First-principles data

With RPBE, we obtain for the C_2O≡Si• center near the SiO2/3C-SiC(001) interface (0.8 Å into the 3C-SiC from interface 1, total charge 0, reaction: Si• + H2 → Si-H + H) (remark: one path at one site in one model; no saddle lies above both ends; the same calculation in HSE06 missed its lab check) an energy of the transition state relative to the neutral dangling bond alone and H2 in the gas of 1.88 eV.